First-principles data

Formula	Case	Theory	Remark	Electron-impact ionization rate coefficient (Maxwellian electrons, kT = 2 eV) [m³/s]	Electron-impact ionization rate coefficient (Maxwellian electrons, kT = 3 eV) [m³/s]	Electron-impact ionization rate coefficient (Maxwellian electrons, kT = 5 eV) [m³/s]	Electron-impact ionization rate coefficient (Maxwellian electrons, kT = 10 eV) [m³/s]
gaseous MoCp(OH)	name: (cyclopentadienyl)(hydroxo)molybdenum	binary-encounter-Bethe (BEB) theory on Hartree-Fock orbitals with an ωB97M-V threshold	not checked against measurements; Hartree-Fock's electronic state may differ from DFT's	1.2e-15	6.7e-15	3.2e-14	1.4e-13
gaseous [ZnBr2]2	name: zinc dibromide dimer	binary-encounter-Bethe (BEB) theory on Hartree-Fock orbitals with an ωB97M-V threshold	not checked against measurements	4.6e-16	4.2e-15	2.8e-14	1.4e-13